vdW-DF3-opt1 gives Pt$_{2}$Mo$_{2}$Se$_{5}$Te$_{3}$ [Pm] (remark: doubtful: it includes the strain energy of another functional's geometry) a formation energy of -0.2 eV per atom.

r2SCAN gives Ag$_{3}$Pt$_{5}$ [Amm2] (biaxial ε$_{∥}$ = -1%, (001) plane) a volume of 16 Å³ per atom.